DFT results

We ran HSE06@PBE on a sheet of SSeSn (+1% biaxial strain in its plane) (remark: doubtful) and found that its electron affinity is 5.17 eV.
We ran Stillinger-Weber (force field) on Cd2HgS2Se (P3m1) (+1.6% biaxial strain in the (0001) plane) (remark: without LO-TO splitting) and found that its maximum zone-center phonon frequency (no LO-TO splitting) is 362 cm⁻¹.
We ran DFT-PBEsol on CoPd3GeSi3 (Pm) (+1% biaxial strain in the (001) plane) and found that its distance from Ge to its farthest first-shell neighbor is 2.551 Å and its out-of-plane strain ε$_{⊥}$ for the (001) orientation is -1.047 %.
We ran PET-MAD-S 1.6 (machine-learned potential) on Pd$_{5}$SiSn (R3m) and found that its atomic volume is 16.6 Å³/atom.
When BiCeCu (F$\bar{4}$3m) is calculated with PET-OMat-S (machine-learned potential), the Hill-averaged shear modulus G$_{H}$ is 25.93 GPa, the Hill Young's modulus E$_{H}$ is 68.39 GPa, the C11 is 115.9 GPa, the C12 is 36.35 GPa, the C44 is 19.34 GPa and the ν$_{H}$ is 0.319.
We ran DFT-r2SCAN on a sheet of HfS$_{2}$Se$_{2}$Sn (+1% uniaxial strain in its plane, at right angles to a shortest lattice vector) (remark: doubtful) and found that its electron affinity is 6.23 eV.
We ran rev-vdW-DF2 on AlN$_{2}$Y (C2/m) and found that its CBM effective mass is 0.32 m_e.
We ran DFT-PBEsol on ordered Cd$_{0.75}$Zn$_{0.25}$S$_{0.25}$Se$_{0.75}$ (Cm) (+1% biaxial strain in the (001) plane) and found that its directionally averaged hole effective mass (harmonic mean) is 0.208 m_e, its strain energy per atom is 0.938 meV per atom and its direction-averaged in-plane stress σ$_{ip}$ (positive for tension) is 0.687 GPa.
When AlMg (P$\bar{6}$m2) is calculated with MEAM (force field), the B$_{0}$ is 50 GPa.
When MoReS$_{2}$Te$_{2}$ (P3m1) is calculated with rVV10, the formation energy from the elements is -0.27 eV/atom.
When aluminum orthotantalate (P$\bar{4}$m2) (at 1.5 GPa) is calculated with GW (G0W0 from LDA), the computed min. direct gap is 4.948 eV.
When silver diphosphide (P2$_{1}$/c) (+2% biaxial strain in the (001) plane) is calculated with DFT-PBEsol, the directionally averaged hole effective mass (harmonic mean) is 0.261 m_e, the strain energy per atom is 5.018 meV per atom and the direction-averaged in-plane stress σ$_{ip}$ (positive for tension) is 2.164 GPa.